Within PBEsol on r2SCAN geometries, the (101̄0) inversion domain boundary with the IDB* structure in indium(III) nitride [No. 186] (biaxially stretched by 2% in the plane) (remark: not checked against measurements) is found to have a fault energy of 155 mJ/m².

Within r2SCAN+rVV10, w-ZnO:Be with Be at 25% of cation sites (zero external stress, random alloy modelled by one Zn₃₆Be₁₂O₄₈ SQS) is found to have a volume per cation site of 20.55 Å³, a c/a ratio of 1.611 and a mean internal parameter u of 0.3802.

wurtzite GaN co-doped with Ca (8.33% of cation sites) and Sn (8.33% of cation sites) (zero external stress, random alloy modelled by one Ga₄₀Ca₄Sn₄N₄₈ SQS) was studied in DFT (LDA) (remark: not checked against measurements), where its electromechanical coupling kt² equals 3.1 %.

the copper (100) surface [No. 225] (without surface reconstruction) was studied in LDA on rescaled PBEsol geometries (remark: not checked against measurements), where its surface energy equals 1.97 J/m2. Measurements on it find a surface energy of 1.7 J/m² (single crystal, (100) face, 300 K).

an O vacancy in amorphous In-Ga-Zn oxide (In:Ga:Zn = 1:3:2) (mean over samples) was studied in HSE06 (relaxed in HSE06) + transition-state theory with r2SCAN prefactors (remark: a learned potential made the glass; not checked against measurements), where its log10 of the defect's diffusivity in cm²/s (charge +2, at 100 °C) equals -22.8, its log10 of the defect's diffusivity in cm²/s (charge +2, at 200 °C) equals -18.2, its log10 of the defect's diffusivity in cm²/s (charge +2, at 300 °C) equals -15.3 and its log10 of the defect's diffusivity in cm²/s (charge +2, at 400 °C) equals -13.2.

Within DD-r2SCAN, O on N's site next to a vacancy of Ga in wurtzite GaN [P63mc] (in its lowest form at each charge) (remark: not checked against measurements) is found to have a lowest principal value of the elastic dipole (positive if it expands the crystal) (charge -1, Fermi level at the valence band top) of -0.3 eV, a middle principal value of the elastic dipole (positive if it expands the crystal) (charge -1, Fermi level at the valence band top) of 3.3 eV and a highest principal value of the elastic dipole (positive if it expands the crystal) (charge -1, Fermi level at the valence band top) of 4.4 eV.

O-site vacancy in 1:2 Ga:Zn amorphous oxide (cation atomic ratio) (independent structural model 2 with 156 atoms) was studied in DD-PBE0 (remark: a learned potential made the glass; not checked against measurements; corrected for the glass's own relaxation), where its long-range migration barrier from the deepest site (charge +2) equals 1.83 eV.

SiF₂(CH₃)₂(ads) → SiF₂CH₃(ads) + CH₃(ads) on Mo(110) was studied in optB88-vdW//rev-vdW-DF2 (remark: not checked against measurements), where its reaction energy (each species adsorbed separately) equals -0.88 eV.

The reaction [C2F3O2]* + HfCp(NMe2)3 → NMe2* + [C2F3O2]Hf(C5H5)(NMe2)2 (HfCp(NMe2)3 = (cyclopentadienyl)tris(dimethylamido)hafnium) at a full inhibitor layer of CF3COOH (bound by CF3COOH + NH2* → C2O2F3* + NH3; 3.4 per nm²), less one molecule per cell, on amorphous Si₃N₄ surface with 4.3 NH₂ nm⁻² and 4.3 NH nm⁻² (cell footprint 1.16 nm², gas pressure set to 10 Pa) was studied in transition-state theory on r2SCAN+rVV10 (remark: not checked against measurements; a higher saddle may lie on the way; an unconfirmed saddle; its edge-sharing tetrahedra may be unusually reactive; one patch of a glass that a learned potential made; the slab has a lower form; with estimated vibrations), where its log10 of the prefactor of the reaction from the adsorbed state in s⁻¹ (250 °C) equals 8.8 and its log10 of the rate constant of the reaction from the adsorbed state in s⁻¹ (250 °C) equals -23.1.

A C atom occupying an O lattice site in monoclinic hafnium dioxide (charge +4, on the O site with 3 Hf at 2.04 to 2.14 Å, atom: Hf with 6 O at 2.07 to 2.22 Å and 1 C at 2.38 Å, 2.2 Å from the defect) was studied in PBEsol ΔSCF on r2SCAN geometries (remark: such values missed their lab check, which had only other elements; the frozen core may make Hf's shifts 10 to 20% too large), where its core-level Hf 4f binding-energy shift (relative to the perfect crystal) equals 0.64 eV.

A Ga atom (bonded to 5 O; to 4 O without the defect; 2.44 Å from the defect) at interstitial H (charge +1; as a hydroxyl; nearest metals Ga at 2.4 Å, In at 2.7 Å, Ga at 2.8 Å, Zn at 2.9 Å and In at 3.5 Å) in low-density amorphous structure of InGaZnO₄ at 5.53 grams per cubic centimetre was studied in HSE06 on r2SCAN geometries (remark: such values missed their lab check; a learned potential made the glass), where its quadrupole coupling C_Q of ⁷¹Ga equals 33.6 MHz.

Within ωB97M-V/SMD//B3LYP-D4, Si–C bond cleavage by aqueous HF₂⁻ in the low-k organosilicate cluster model Si(CH₃)₃-CH₃ (extra explicit H2O: 3, etchant: 1 mol/L, pathway: direct, no adduct) (remark: this method missed its lab check) is found to have a Gibbs energy of the reactant complex relative to the separated reactants (25 °C) of 30.4 kJ/mol, a Gibbs energy of the transition state relative to the separated reactants (Si-F forms, Si-C breaks and H transfer, 25 °C) of 171.3 kJ/mol and a Gibbs energy of the product complex relative to the separated reactants (25 °C) of -70.1 kJ/mol.

A surface Ir atom (bonded to 9 Ir, and to C of the adsorbate; 0.1 Å above the adsorbate-free surface's top heavy atom) beside intact adsorbed Ru(EtCp)2 on bare (111)-oriented iridium surface (surface concentration Γ = 0.98 nm⁻²) was studied in RPBE ΔSCF on r2SCAN+rVV10 geometries (remark: its lab check passed, but had no case like this; partly dissociated, with a bond stretched by over 18%; at best metastable, as a reacted form is lower), where its core-level Ir 4f7/2 binding energy (from the Fermi level, calibrated to one measured line) equals 60.66 eV and its core-level Ir 4f7/2 binding-energy shift (relative to the substrate's own line) equals -0.14 eV.

interstitial F in amorphous In-Ga oxide (In:Ga = 1:1) (at a site where it rests at charge -1 as a fluoride ion, with F bonded to Ga at 1.99 Å, Ga at 2.07 Å, Fermi level at the conduction band minimum, against ½F2) was studied in HISS (remark: a learned potential made the glass; not checked against measurements; one site in one model), where its formation energy (charge -1) equals -3.74 eV.

Si dangling bond (two Si and one O back bonds) near the interface of Hf₀.₅Zr₀.₅O₂ on Si(001) with a SiO₂ interlayer (0.5 Å inside the Si from interface 4, where its bottom (001) surface meets SiO₂) was studied in DFT-HSE06 (remark: one site in one model), where its net spin moment (charge state -1) equals 0.00 μB, its length of the Si atom's shortest bond, to O (charge state -1) equals 1.697 Å and its intrinsic atomic orbital (IAO) charge of the Si atom (charge state -1) equals 0.20 e.

The reaction HfCl4 → HfCl3* + Cl* at a full inhibitor layer of 1-hexyne (bound by BuCCH → C6H9* + ½ H2; 5.4 per nm²), less one molecule per cell, on W (110), bare (cell footprint 1.48 nm², gas pressure set to 10 Pa) was studied in transition-state theory on r2SCAN+rVV10 (remark: not checked against measurements; from a constrained structure, not a true saddle; other bonds change too; the product can fall back, so it assumes a further step that takes 1 s; the top may be a constrained point on the way into the layer; with estimated vibrations), where its log10 of the net rate per site in s⁻¹, ignoring competing reactions (150 °C) equals -11.3, its log10 of the net rate per site in s⁻¹, ignoring competing reactions (250 °C) equals -10.5 and its log10 of the net rate per site in s⁻¹, ignoring competing reactions (350 °C) equals -11.0.

The mean line of the regular O atoms 3 to 5.5 Å from the metal in the monoclinic HfO2(010) in a stack of monoclinic HfO2(010) between Mo(110) electrodes was studied in r2SCAN ΔSCF (remark: one small model of the interface; the oxide's binding energies are probably too high), where its core-level O 1s binding energy (from the Fermi level, calibrated to one measured line) equals 531.12 eV.

An O atom (bonded to 1 In and 2 Ga at 1.81 to 2.11 Å) in a-In–Ga–Zn–O with cation ratio In:Ga:Zn = 3:1:1 (undefected host, quenched structure no. 3) was studied in r2SCAN with semicore states (remark: such values missed their lab check; a learned potential made the glass), where its quadrupole coupling C_Q of ¹⁷O equals 4.91 MHz.

gaseous [NbI5]2 was studied in PBE0-D3(BJ), where its shortest Nb-I distance (centre to ligand) equals 2.637 Å, its longest Nb-I distance (centre to ligand) equals 2.923 Å, its intrinsic atomic orbital charge on the central Nb equals 0.75 e, its Bader charge on the central Nb equals 1.81 e and its distance between the two central atoms equals 4.524 Å.

Within DD-r2SCAN, interstitial Nb in diamond cubic silicon [No. 227] (total magnetization (μB): 2 for q = +1, 1 for q = 0) (remark: such values missed their lab check) is found to have a relaxation energy (charge +1, from the geometry of charge 0) of 0.08 eV, a Huang Rhys factor (charge +1, from the geometry of charge 0) of 3.1, an effective phonon energy (charge +1, along the +1/0 configuration coordinate) of 25 meV, a relaxation energy (charge 0, from the geometry of charge +1) of 0.08 eV, a Huang Rhys factor (charge 0, from the geometry of charge +1) of 3.0 and an effective phonon energy (charge 0, along the +1/0 configuration coordinate) of 25 meV.

a 5-layer stack of MoS2 in AbA BcB AbA CaC AcA stacking (sites lettered from the bottom, anions in capitals) was studied in r2SCAN+rVV10, where its spacing between the facing atomic planes of layers 1 and 2 (from the bottom) equals 3.099 Å, its spacing between the facing atomic planes of layers 2 and 3 (from the bottom) equals 3.091 Å, its spacing between the facing atomic planes of layers 3 and 4 (from the bottom) equals 3.091 Å and its spacing between the facing atomic planes of layers 4 and 5 (from the bottom) equals 3.119 Å.

Within r2SCAN on r2SCAN+rVV10 geometries, a surface Al atom (bonded to 6 Ni and 3 Al, and to O of the adsorbate; 0.2 Å above the adsorbate-free surface's top heavy atom) beside intact adsorbed Ti(OMe)4 on bare NiAl(110) (coverage 1.08 per nm²) is found to have a Bader charge of Al (ground state) of 1.86 e and a Bader charge of Al (with the core hole, counting its charge) of 0.54 e.

Within ωB97M-V//ωB97X-D3(BJ), gaseous CH2 (name: methylene) is found to have a C 2p share of the orbital emptied by vertical ionization of 98 % and a root-mean-square radius of the orbital emptied by vertical ionization of 1.1 Å.

the reaction CH* → C* + H* on Mo/N-terminated β-Mo2N(001) was studied in optB88-vdW//rev-vdW-DF2 (remark: the same calculation in rev-vdW-DF2 missed its lab check), where its activation barrier from the adsorbed reactant equals 0.57 eV.

C49 titanium disilicide was studied in RPBE (remark: not checked against measurements), where its ballistic conductance per area (across the (111) plane) equals 0.359 ×10¹⁵ S/m² and its ballistic conductance per area (mean over all planes) equals 0.318 ×10¹⁵ S/m².

Within PBE0-D3(BJ)//ωB97X-D3(BJ), the gas-phase dissociative electron attachment e⁻ + Ir(PF3)3 → Ir(PF3)2 + PF3⁻ (remark: not checked against measurements) is found to have a thermochemical threshold energy at 0 K of 2.21 eV.

Tetrakis(tert-butoxo)hafnium adsorbed on a full inhibitor layer of butanethiol (bound by BuSH → C4H9S* + ½ H2; 5.7 per nm²) on Ru (0001), bare (slab cell with a surface area of 1.57 nm²) was studied in transition-state theory on optB88-vdW//r2SCAN+rVV10 (remark: not checked against measurements; with estimated vibrations), where its log10 of the rate constant of molecular desorption in s⁻¹ (150 °C) equals 9.3, its log10 of the rate constant of molecular desorption in s⁻¹ (250 °C) equals 11.5 and its log10 of the rate constant of molecular desorption in s⁻¹ (350 °C) equals 13.0.

Within DFT-r2SCAN, an O atom (bonded to 1 In, 1 Ga and 1 Zn; 3.67 Å from the defect) at an O vacancy (charge 0; the missing O was bonded to 2 In, 1 Ga and 1 Zn; nearest metals Ga at 1.7 Å, In at 2.1 Å, In at 2.4 Å, Zn at 2.7 Å and Zn at 2.9 Å) in amorphous In-Ga-Zn oxide (In:Ga:Zn = 2:1:3) (remark: such values missed their lab check; a learned potential made the glass; it may ionize in a larger cell) is found to have a quadrupole coupling C_Q of ¹⁷O of 3.87 MHz and a field-gradient asymmetry η of 0.87.

Within DFT-r2SCAN, a P atom occupying a Ca lattice site in α-calcium fluoride is found to have a unpaired electrons (charge +3) of 0.0, a unpaired electrons (charge +1) of 0.0, a unpaired electrons (charge 0) of 1, a unpaired electrons (charge -1) of 0.0, a unpaired electrons (charge -2) of 1 and a unpaired electrons (charge -3) of 0.0.

the (202̄1) boundary between twin-related grains of WC-type TaN was studied in LAK + Landauer transport (remark: the same calculation in r2SCAN missed its lab check on pure metals' clean boundaries; a lower structure may exist; sensitive to the cell, as the crystal has few channels), where its specific resistance equals 105 fΩ m², its mean electron reflection probability equals 74.3 % and its Landauer conductance per area equals 0.007055 ×10¹⁵ S/m².

the gas-phase electron–VO(NH₂)₂ collision process yielding the V(NH₂)₂⁺ fragment ion, a neutral O atom and 2 free electrons was studied in CCSD(T)//ωB97X-D3(BJ) (remark: not checked against measurements; some of this molecule's thresholds have a large triples correction), where its thermochemical threshold energy at 0 K equals 13.88 eV.

hydrogen interstitial in an amorphous Al₂O₃ capacitor stack with W(110) electrodes (1.1 Å from the terminating plane of the electrode at interface 1, density per area 8.8×10¹³ cm⁻²) was studied in DFT-HSE06 (remark: one site in one model; another form of the defect shifts it differently; only its sign was checked against measurements), where its shift of the electron barrier (positive if the effective work function rises) equals -0.16 eV.